First-principles data

Calculations on TaCr [Pm-3m] with PET-OMAD-S (machine-learned potential) (remark: without LO-TO splitting) yield an ω_max(Γ) of 259 1/cm.
Calculations on tetragonal Li4IClBr2 [I-4, #82] with PBEsol yield a cell volume per atom of 25.0 Å³ per atom.
With SevenNet-0 (machine-learned potential), we obtain for tetragonal Ca5Sb2OTe [P4/mmm, #123] an E_f of -1.63 eV per atom.
Calculations on trigonal VTiSi2C4 [P3m1, #156] with HSE06 yield a lowest zone-centre optic mode frequency (negative when imaginary) of 105.1 1/cm.
With r2SCAN, we obtain for orthorhombic W3Ru [Immm, #71] a cell volume per atom of 15.4 Å³ per atom.
Calculations on cubic CaSrSi [F-43m, #216] with r2SCAN yield an E_f of -0.48 eV per atom.
With HSE06, we obtain for rhombohedral Sr2AgO2I [R-3m, #166] (using the Sr2AgO2Br cell parameters) a theoretical E_g of 3.77 eV.
Calculations on Heusler FeCo2Ge (uniaxial strain ε = +2.4% along [110]) with PBEsol yield a density of states N(E) averaged over approximately E_F ± 0.2 eV of 1.127 states/eV per atom, a mean carrier speed at the Fermi energy of 2.156 10⁵ m/s, a spin polarisation of the electronic states near the Fermi level of -66.12 %, a maximum atom-resolved spin moment of 2.800 μB, a strain energy E_s of 4.295 meV/atom and a stress along the uniaxial loading direction (positive for tension) of 4.990 GPa.
Calculations on hexagonal Zr2S [P63/mmc, #194] (uniaxial strain ε = +0.75% along [0001]) with PET-OMAD-S (machine-learned potential) yield a cell volume per atom of 19.7 Å³ per atom.
Calculations on hexagonal BaPd2 [P6/mmm, #191] with LDA yield a theoretical E_g of 0.00 eV.
With r2SCAN, we obtain for orthorhombic ordered Ge0.25Si0.75 [Fmm2, #42] a volumetric mass density of 2.980 g/cm3, an avg. NN distance r_NN of 2.362 Å, a lattice constant a of 3.878 Å, a lattice parameter b of 9.443 Å, a lattice constant c of 9.549 Å and an average distance from the Ge site to its 4 nearest neighbors of 2.405 Å.
Calculations on rhombohedral In3AlP3Sb [R3m, #160] with PBEsol yield a VRH shear modulus G of 27.19 GPa, a VRH-averaged elastic modulus E of 70.99 GPa, an elastic stiffness coefficient c11 of 98.19 GPa, an elastic stiffness coefficient c12 of 43.87 GPa, an elastic stiffness coefficient c13 of 36.47 GPa and an elastic stiffness coefficient c33 of 117.2 GPa.
Calculations on rhombohedral ScSnSbTe4 [R3m, #160] (uniaxial strain ε = -2% along [0001]) with r2SCAN+rVV10 yield a lowest zone-centre optic mode frequency (negative when imaginary) of 34.91 1/cm.
With LDA (VWN), we obtain for TiAl3-type TaPt3 a density of states N(E) averaged over approximately E_F ± 0.2 eV of 0.402 states/eV per atom and a mean carrier speed at the Fermi energy of 5.172 10⁵ m/s.
Calculations on fcc Ir [Fm-3m] (+1.6% biaxial strain in the (111) plane) with PBEsol yield a bulk resistivity × MFP, basal plane of 3.676 10⁻¹⁶ Ω m², a ρ_0 × λ (∥ c) of 3.862 10⁻¹⁶ Ω m², a strain energy E_s of 17.74 meV/atom and a mean in-plane stress (negative in compression) of 12.16 GPa.
With LDA, we obtain for tetragonal Zn4SnS5 [I4/mmm, #139] an E_f of -0.69 eV per atom.